DFT results

Within rev-vdW-DF2//r2SCAN+rVV10, the reaction N-H* + N-HfCl3* → (N)2HfCl2* + HCl (later ligand exchange; following N-H* + HfCl4 → N-HfCl3* + HCl; the grafted Hf is bonded to one N and three NH2 of the surface) on β-Si3N4(0001) with 6.0 NH2 and 6.0 NH per nm² (1.50 nm² cell) (remark: r2SCAN+rVV10 missed its lab check on barriers) is found to have an activation energy E_a of 1.14 eV, a reverse barrier height with respect to the products in their adsorbed state of 0.11 eV and a max(E_j − E_i) over all states i and later states j of the reaction path, including the desorbed state of 1.42 eV.
Within harmonic transition-state theory on RPBE//rev-vdW-DF2, the elementary step CCN* + * → C2* + N* on Al3Ti(110) with Al termination is found to have a log10 of the forward rate constant in s⁻¹ at 200 °C of -5.5, a log10 of the forward rate constant in s⁻¹ at 300 °C of -2.3, a log10 of the forward rate constant in s⁻¹ at 400 °C of 0.0 and a log10 of the reverse rate coefficient in s⁻¹ per surface site at 300 °C, for unit coverages of the reacting species of -0.1.
the N_O defect in amorphous InGaZnO4 with a low mass density of 5.53 g cm⁻³ (nearest neighbors of the original O atom: Zn (1.82 Å), Ga (1.90 Å), In (2.21 Å), In (2.49 Å)) was studied in HISS (remark: a learned potential made the glass; not checked against measurements, and a related check on crystals missed; a single hole may be bound too weakly; one site in one model), where its transition level ε(0/+) measured down from the CBM equals 2.68 eV, its transition level ε(-/0) measured down from the CBM equals 1.46 eV, its transition level ε(0/+) measured from the VBM equals 0.62 eV and its transition level ε(-/0) measured from the VBM equals 1.85 eV.
Within r2SCAN+rVV10, the reaction SiH3(g) + H* → SiH4(g) (abstraction by a radical) at a surface Si atom on H-covered Si(110) (1.25 nm² cell) is found to have a zero-point vibrational energy (ZPVE) correction to the reaction energy between separated reactants and separated products of 0.06 eV.
Within RPBE + Boltzmann transport, Au2 Si2 Y1 (No. 139) (remark: the same calculation in r2SCAN missed its lab check) is found to have a λ_a at 295 K, electron mean free path from (ρλ)_a/ρ_ph,a of 9.19 nm, an electron mean free path in the c direction at 295 K, as the ρλ product over the electron-phonon resistivity of 8.53 nm, an electron mean free path along [100], weighted by contribution to the current, at 295 K of 9.80 nm and an electron mean free path along [001], weighted by contribution to the current, at 295 K of 8.87 nm.
The reaction Ru(tmm)(CO)3 → Ru(tmm)(CO)2* + CO* (Ru(tmm)(CO)3 = tricarbonyl(trimethylenemethane)ruthenium) at a full inhibitor layer of hexanethiol (bound by HexSH → C6H13S* + ½ H2; 6.1 per nm²) on clean Cu(111) (lateral cell area: 1.48 nm²) was studied in optB88-vdW//r2SCAN+rVV10 (remark: not checked against measurements; a surface atom is drawn up, over an unknown barrier; from a constrained structure, not a true saddle), where its ΔE‡ relative to the separated reactants equals 8.21 eV, its activation energy E_a referenced to the adsorbed state equals 8.58 eV and its transition-state energy difference between the inhibited and uninhibited surfaces (inhibited − uninhibited, each at its best site) equals 8.25 eV.
A free-standing 1.07 nm thick (001) film of TiSi2 (Fddd) (with a the shortest axis and c the longest, 5 atomic layers, with 5.1 O atoms/nm² adsorbed in an ordered layer on the top face) was studied in PBEsol on rescaled r2SCAN geometries (remark: this method missed its lab check on elements' work functions), where its WF (avg. of top and bottom faces) equals 3.86 eV.
polar Pca2₁ HfO2 containing Sr on 9.38% of cation sites together with compensating O-site vacancies on 4.69% of O sites (cell and ions relaxed to zero stress, single Hf29Sr3O61 SQS cell) was studied in r2SCAN+rVV10 (remark: the polar phase is strongly distorted), where its effective coordination of Sr atoms equals 7.0, its mean interatomic distance from Sr to its bonded neighbors equals 2.459 Å, its effective coordination of Hf atoms equals 6.3, its mean interatomic distance from Hf to its bonded neighbors equals 2.118 Å, its effective coordination of O atoms equals 3.2 and its mean interatomic distance from O to its bonded neighbors equals 2.126 Å.